When a neutral Au-on-Mg antisite in MgAu2O4 (C2/c) (28-atom cell) is calculated with r²SCAN, the net μ_spin per cell is 1 Bohr magnetons and the maximum local spin moment is 0.477 Bohr magnetons.
When ScZrCoSi2 (#12) is calculated with PBEsol (remark: without LO-TO splitting), the highest optical phonon frequency at Γ is 422 cm^-1.
We ran HSE06 on Si at the Al position in InGa2AlSb4 (#121) (1/5 substitution) (remark: doubtful: the k-mesh, or the interpolation on it, may be too coarse) and found that its theoretical largest spacing between adjacent energy levels near the Fermi level is 0.670 eV.
We ran PBEsol on the (10-10) surface of Sc2HfB6 (P6/mmm) (14.1 Å film) and found that its theoretical band-gap energy is 0.00 eV.
We ran optPBE-vdW on the (11-20) surface of Sc2In3N5 (R3m) (7.0 Å film) and found that its electron affinity is 3.83 eV.
When a neutral missing Hf atom in HfTaW2Si2 (#42) (36 atoms per supercell) is calculated with r²SCAN+SOC, the average DOS within approximately ±0.4 eV of the Fermi level is 0.582 states/eV per atom.
We ran r²SCAN on a neutral missing Mo atom in MoFeIr6 (#123) (32 atoms per supercell) (remark: not the ground state) and found that its average DOS within approximately ±0.4 eV of the Fermi level is 0.776 states/eV per atom, its spin polarisation of the electronic states near the Fermi level is 13.14 % and its maximum local spin moment is 3.360 Bohr magnetons.
We ran r²SCAN on P at the B position in HfCo2B2 (#139) (1/10 substitution) and found that its cell parameter a is 3.458 angstrom, its c-axis length is 8.558 angstrom, its average bond length at the dopant site (5 nearest neighbors) is 2.128 angstrom and its relative change in volume per atom is 2.315 %.